Simulation summary

At the HSE06 level, cubic Bi8Ni8Pr7Zr in F-43m (remark: 4f levels left out) shows a calculated E_gap of 0.00 eV.
According to HSE06, 3R-silver aluminate has a HSE06 Fermi surface complexity factor for electrons of 1.3, a HSE06 conduction-band effective mass in the light-mass direction of 0.27 mₑ, a largest principal electron effective mass (HSE06) of 1.05 mₑ, an assured N_v*K* for electrons (HSE06) of 1.3, an assured electron density-of-states effective mass (HSE06) of 0.65 mₑ and a smallest HSE06 direct gap between the first and second conduction bands near the band edge (up to 5 eV) of 4.74 eV.
According to r2SCAN, orthorhombic RhSn2Y in Cmcm has a shear modulus μ of 38 GPa and an elastic modulus of 102 GPa.
At the the study of adsorption in HSE06+D4 (starting from r2SCAN's structures) level, a scheelite zirconium germanate(001) slab (slab: large) shows an adsorption energy E_ads of H2O calculated using HSE06 with the D4 dispersion correction of -1.00 eV, an adsorption energy E_ads of NH3 calculated using HSE06 with the D4 dispersion correction of -1.13 eV and a HSE06+D4 adsorption energy difference (H2O minus NH3) of 0.13 eV.
At the HSEsol level, cubic Hf3O32ReSr24 in Pm-3m shows a volume of 16.7 Å3/atom.
According to r2SCAN, BaSrAg3 in Cmcm has an E_f of -0.28 eV per atom.
According to r2SCAN, orthorhombic K2S2Zn in Ibam has a K_0 of 29 GPa.
At the r2SCAN level, an orthorhombic CCoTh2(010) slab in Cmcm (remark: on the Th side of (010), nearest to Co and Th, at a higher saddle than the lowest, with the bond at 1.17 Å) shows a TS energy for N2 bond scission calculated with the r2SCAN meta-GGA of -0.02 eV.
At the r2SCAN+rVV10 level, tetragonal BaCuIn3 in I4mm shows a calculated E_gap of 0.00 eV.
According to r2SCAN, tetragonal InLa2O2 in I4/mmm has a calculated density of 5.93 g/cm3, a formation energy with respect to competing phases of 20 meV/atom and an E_coh of 5.85 eV per atom.
According to HSE06, orthorhombic indium oxyfluoride in Fddd has an E_f of -2.10 eV per atom.
At the r2SCAN level, a cubic BiHfKO6Sr(210) slab in F-43m (remark: may be polar) shows a surface energy of 1.29 J/m2.
According to the study of doping limits (r2SCAN+rVV10, against HSE06's band edges), Ga3AlSb4 in P-43m has an upper limit of the Fermi level under n-type doping, measured down from the CBM of -0.08 eV, a p-type doping limit relative to the valence band maximum of -0.74 eV and a min(n-type doping limit below CBM, p-type doping limit above VBM) of -0.74 eV.
According to HSE06, Zn4Se3S in R3m has a volume of 22.3 Å3/atom.
At the r2SCAN level, a neutral vacant Sb site (Va(Sb)) in half-Heusler MgPdSb shows a change in net spin moment caused by a single vacancy of 0.00 μ_B.
At the r2SCAN level, a hexagonal CeCuIn(20-21) slab in P-62m shows a surface energy of 1.06 J/m2.
According to r2SCAN, L12 Pd3V has a calculated density of 10.55 g/cm3, a formation energy with respect to competing phases of -6 meV/atom, an E_coh of 4.52 eV per atom and a N(E_F) of 0.86 per eV per atom.
According to r2SCAN+rVV10, tetragonal Ba2S3 in I41md has an E_f of -1.96 eV per atom.
At the r2SCAN+rVV10 level, a monoclinic Al4KNa3Se6(10-1) slab in C2/m shows a surface energy of 0.50 J/m2.
At the RPBE level, a tetragonal B2Co9Ge4(001) slab in I-42m shows a surface energy of 1.41 J/m2.
At the HSE06+D3 level, orthorhombic CdHg3Se4 in Pmn21 shows a magnetic moment per atom of 0.00 Bohr magnetons per atom.
According to r2SCAN, against HSE06's band edges, the Li interstitial (Li(i)) in tetragonal GeHf3O8 in I-42m has a donor ionization energy ΔE_D from the conduction band edge of 1.35 eV, a deepest defect level measured from the nearest band edge of 1.35 eV and a defect acceptor level above the valence band edge of 5.03 eV.
According to HSE06, triclinic Ag16Cd7Ge8Se24Te8W in P1 has a calculated E_gap of 0.50 eV.
At the r2SCAN level, trigonal BaLi2S2 in P-3m1 shows a calculated density of 3.14 g/cm3, a formation energy with respect to competing phases of 52 meV/atom and an E_coh of 4.05 eV per atom.